crystalline AlIr/a-HfO2, with 2 interfacial O atoms per nm² by r2SCAN with HSE06 band edges (remark: a learned potential made the glass; doubtful) -> φ_Bp 3.652 eV
WSi2/4H-SiC(000-1) interface by r2SCAN meta-GGA -> interface energy 2.39 J m-2
Cmcm TiSi2(010) on F-43m VFeSb(100) by r2SCAN+rVV10 (remark: this method failed a lab check: work of separation) -> interfacial work of separation 3.48 J m-2
hexagonal NbB2(11-20) contact on trigonal HfSe2(0001) by r2SCAN+rVV10 with HSE06 band edges (remark: this method failed a lab check: a barrier's change between two metals on one substrate) -> φ_Bn 0.18 eV, φ_Bp 0.82 eV
orthorhombic CdP2(100) covered by 4H SiC(11-20) by r2SCAN+rVV10 -> interfacial work of separation 1.17 J m-2, shortest film–substrate distance 2.33 Å, interface dipole Δ 0.97 eV
hexagonal BaNiO3(11-20)/orthorhombic ScAlN2(010) [wurtzite (10-10)] heterojunction by r2SCAN+rVV10 with HSE06 band edges -> valence band discontinuity ΔE_v (positive if higher in BaNiO3) -1.00 eV, conduction band discontinuity ΔE_c (positive if higher in BaNiO3) -2.02 eV
orthorhombic Sr2GeSe4(100) covered by orthorhombic GeSe(001) by r2SCAN+rVV10 -> interfacial work of separation 0.49 J m-2, shortest film–substrate distance 2.79 Å, interface dipole Δ 1.28 eV
4H-SiC with an a-Ho0.6Sc0.4O1.5 overlayer by r2SCAN with hybrid band edges (remark: a learned potential made the glass; this method failed a lab check: barrier for electrons; 4f levels left out) -> conduction band offset (CBO, Ho0.6Sc0.4O1.5 minus 4H-SiC) 0.206 eV
Hf2Pd/Ge(110) interface by r2SCAN meta-GGA -> interface energy 0.17 J m-2
Pt2Ga3 on AlSb(001) by r2SCAN with HSE06 band edges (remark: this method failed its lab check) -> φ_Bn 1.02 eV, φ_Bp 0.55 eV
amorphous ZrO2 on InGaAs2 by r2SCAN with hybrid band edges, after melting in r2SCAN (remark: this method failed its lab check) -> conduction band offset (CBO, ZrO2 minus InGaAs2) 2.298 eV, valence band offset (VBO, barrier for holes from InGaAs2 into ZrO2) 2.629 eV
Ir(111) on B2O3(01−11) (trigonal boria structure) by r2SCAN+rVV10 (remark: this method failed a lab check: a work of adhesion's change between two substrates) -> interfacial work of separation 0.37 J m-2, interfacial work of adhesion (bounded above by 2γ of the metal) 0.37 J m-2, Young contact angle θ_Y 151 °
trigonal BaZnO2(0001) covered by hexagonal Hf(0001) by r2SCAN+rVV10 -> shortest film–substrate distance 2.04 Å, interface dipole Δ 2.19 eV
cubic PbTiO3(100)/orthorhombic SrZrO3(010) heterojunction by r2SCAN+rVV10 with HSE06 band edges -> valence band discontinuity ΔE_v (positive if higher in PbTiO3) 1.11 eV, conduction band discontinuity ΔE_c (positive if higher in PbTiO3) -1.49 eV
cubic ThTe(100) contact on cubic MgRh2O4(100) by r2SCAN+rVV10 with HSE06 band edges (remark: this method failed a lab check: a barrier's change between two metals on one substrate) -> φ_Bn 0.41 eV, φ_Bp 2.71 eV
TiO2(101) (P4_2/mnm) covered by rhombohedral Ba3P2O8(0001) by r2SCAN+rVV10 -> interfacial work of separation 0.40 J m-2, shortest film–substrate distance 2.98 Å, interface dipole Δ -0.49 eV
4H-SiC with an a-Hf0.5Mg0.5O0.91N0.39 overlayer by r2SCAN meta-GGA (remark: a learned potential made the glass) -> insulator density 6.970 g/cm^3, optical permittivity of the dielectric 4.348
Mg3La on 6H-SiC(0001) by r2SCAN with HSE06 band edges (remark: this method failed its lab check) -> φ_Bn 0.90 eV, φ_Bp 2.00 eV
tetragonal BaTe2(112) covered by tetragonal HfO2(100) by r2SCAN+rVV10 -> interfacial work of separation 0.82 J m-2, shortest film–substrate distance 2.67 Å, interface dipole Δ -0.58 eV
ErPt2/AlSb(110) interface by r2SCAN meta-GGA -> interface energy 0.21 J m-2
Fd-3m ScNi2(111) on Fm-3m Ba2MgWO6(100) by r2SCAN+rVV10 with HSE06 band edges (remark: this method failed a lab check: a barrier's change between two metals on one substrate) -> φ_Bn 0.45 eV, φ_Bp 3.84 eV
P_Si at the abrupt SiO2/Si(110) interface, at a coverage of 1.59 × 10¹⁴ atoms cm⁻² by HSE06 hybrid DFT (remark: a nearly equal site gives another shift; energies inside the oxide are probably several eV too high; an idealized interface; this method failed its lab check) -> energy on the substitutional site in the interior of Si relative to the main interface site 0.00 eV, ΔE (substituting for Si in Si atomic layer 2, relative to the main interface site) 0.00 eV, relative energy (Si site in bulk-like SiO2 vs. main interface site) 4.46 eV
P4/mmm NbIr(100) on P21/c La2Si2O7(011) by r2SCAN+rVV10 with HSE06 band edges (remark: this method failed a lab check: a barrier's change between two metals on one substrate) -> φ_Bn 2.24 eV, φ_Bp 4.71 eV
Cu(111)–1L arsenene interface by r2SCAN+rVV10 -> unrelaxed work of separation W_sep 1.229 J m-2, vertical distance between the monolayer and the surface 2.285 Å, WF of the contact 4.955 eV, vacuum level (VL) shift due to the added sheet -0.605 eV